First-principles data

## intermetallic Ta5Nb2Ni6 [R-3m, No. 166]
PET-OMat-S (machine-learned potential) results
elastic stiffness coefficient c44: 79.06 GPa
Poisson's ratio (Hill): 0.314
longitudinal sound speed in the polycrystalline material: 4.934 km s⁻¹
polycrystalline shear wave velocity: 2.569 km s⁻¹
Debye temperature from elastic constants: 350.7 K

## HfZr5N6 [P-62m]
PET-OMat-S (machine-learned potential) results
elastic stiffness coefficient c44: 104.7 GPa
highest Γ-point phonon frequency of the simulation cell: 636.5 cm⁻¹
mixing energy relative to ZrN and HfN in the P-62m structure: 16.21 meV per atom
Poisson's ratio (Hill): 0.285
longitudinal sound speed in the polycrystalline material: 6.803 km s⁻¹
polycrystalline shear wave velocity: 3.733 km s⁻¹